Calculated properties

Formula, Symmetry, Method, Result
CaAuP, P6_3/mmc, r²SCAN, optical reflectivity R at 450 nm 43 %; optical reflectivity R at 550 nm 48 %; optical reflectivity R at 633 nm 48 %; optical reflectivity R at 650 nm 46 %
CH4FrN3, Pnma, r2SCAN+rVV10 shifted to the HSE06 gap, refractive index in the long-wavelength limit 1.78; clamped-ion dielectric permittivity ε(∞) 3.17; n(589 nm) 1.81; birefringence in the long-wavelength limit 0.126; birefringence at a wavelength of 589 nm 0.142; V-number 39